| Crystal | Space group | Case | Functional | V/N [Å^3/atom] |
|---|---|---|---|---|
| In2Ga3As4Sb | I-4m2 | - | DFT-PBEsol | 25.9 |
| SnGe2C | No. 160 | pressure: 6 GPa | DFT (LDA) | 17.4 |